First-principles data

K3TlF4 in Pm-3m / HSE06 / V/N: 20.3 Å^3/atom
sulvanite-type Cu₃NbSe₄ / r²SCAN / V/N: 22.7 Å^3/atom
Mg₂Ru₂Ge in P4/mbm / r²SCAN / V/N: 16.6 Å^3/atom
Mg₂Ga₂Se₅ in Imm2 / r²SCAN / V/N: 26.1 Å^3/atom